DFT results

Crystal & Case & Theory & Remark & Indium-115 quadrupolar coupling C_Q [MHz] \\
\hline
amorphous indium gallium zinc oxide with an atomic ratio of In:Ga:Zn = 2:1:1 & In atom (bonded to 5 O at 2.06 to 2.24 Å), melt-quench model no. 7, without defects & HSE06 on r2SCAN geometries & such values missed their lab check, which had only other elements; a learned potential made the glass & 159 \\